DFT results

r2SCAN on HSE06 geometries run on Si (elemental silicon), substitutional Ag (Ag_Si), charge -1, spin 1, about C3v symmetry, nucleus: Si with 4 Si at 2.36 Å, 5.94 Å from the atom with the most spin, mean of 6 alike (remark: the ground state is unsure) finished: net spin on the atom (in its Voronoi cell) = 0.035 electrons
DD-PBE0 on HSE06 geometries run on m-hafnium(IV) oxide, substitutional Ni impurity at the Hf site (Ni_Hf), charge +2, spin 1, about C1 symmetry, nucleus: Ni with 6 O at 1.84 to 2.01 Å, part of the defect, 1.94 Å from the atom with the most spin (remark: a lower, rearranged state exists) finished: net spin on the atom (in its Voronoi cell) = -0.036 electrons
HSE run on Si2N2O (space group Cmc21), F on O's site next to a vacancy of N, charge -1, spin 1/2, about C1 symmetry, nucleus: Si with 1 O at 1.63 Å and 3 N at 1.72 to 1.73 Å, 2.99 Å from the atom with the most spin finished: net spin on the atom (in its Voronoi cell) = 0.012 electrons, net s spin on the atom (in its PAW sphere) = 0.003 electrons, net p spin on the atom (in its PAW sphere) = 0.005 electrons, net d spin on the atom (in its PAW sphere) = 0.002 electrons
r2SCAN on HSE06 geometries run on 4H-carborundum (space group P63mc), Fe at an interstitial site (Fe_i), 4H polytype, charge +1, spin 3/2, about C3v symmetry, nucleus: C with 4 Si at 1.89 to 1.94 Å and 1 Fe at 2.36 Å, 2.36 Å from the atom with the most spin, mean of 3 alike finished: net spin on the atom (in its Voronoi cell) = 0.041 electrons
PBEsol on HSE06 geometries run on alpha-quartz SiO2 (space group P3221), F on O's site next to interstitial H, charge -1, spin 1/2, about C1 symmetry, nucleus: F with 1 Si at 1.68 Å, part of the defect, 2.79 Å from the atom with the most spin (remark: this charge is never the stable one) finished: net spin on the atom (in its Voronoi cell) = 0.043 electrons
HSE run on beta-trisilicon tetranitride (space group P63/m), Fe at an interstitial site (Fe_i), charge +1, spin 3/2, about S6 symmetry, nucleus: Fe with 6 N at 2.44 Å, part of the defect and with the most spin finished: net spin on the atom (in its Voronoi cell) = 2.933 electrons, net s spin on the atom (in its PAW sphere) = 0.016 electrons, net p spin on the atom (in its PAW sphere) = 0.008 electrons, net d spin on the atom (in its PAW sphere) = 2.831 electrons
DD-PBE0 on HSE06 geometries run on GaP (gallium monophosphide), Ga vacancy (V_Ga), charge -1, spin 1, about C3v symmetry, nucleus: P with 4 Ga at 2.36 to 2.37 Å, 3.91 Å from the atom with the most spin, mean of 3 alike finished: net spin on the atom (in its Voronoi cell) = 0.030 electrons
PBEsol on HSE06 geometries run on InGaZnO4 (indium gallium zinc oxide) (space group P2/m), Ga vacancy (V_Ga), Ga and Zn ordered in rows, charge -2, spin 1/2, about Cs symmetry, nucleus: Zn with 4 O at 1.95 to 2.01 Å, 1.97 Å from the atom with the most spin, mean of 2 alike (remark: this charge is never the stable one; a lower, rearranged state exists; the state is in doubt) finished: net spin on the atom (in its Voronoi cell) = 0.017 electrons
r2SCAN on HSE06 geometries run on GaAs (gallium monoarsenide), As-on-Ga antisite defect (As_Ga), charge +1, spin 1/2, about Td symmetry, nucleus: Ga with 4 As at 2.45 to 2.46 Å, 6.13 Å from the atom with the most spin, mean of 12 alike finished: net spin on the atom (in its Voronoi cell) = 0.005 electrons